DFT results

Task: estimate the RPBE result for an atomically thin sheet of Al2Ga4Se3S3 (remark: doubtful: it includes the strain energy of another functional's geometry).
Answer: ΔE_mix vs. isostructural 2D Ga2SeS and 2D Al2SeS -0.718 meV atom⁻¹